| compound | space group | system | theory | work function Φ [eV] |
|---|---|---|---|---|
| YHfCu4 | P4/mmm | (101) surface, 9.3 Å film | r²SCAN+SOC | 4.3 |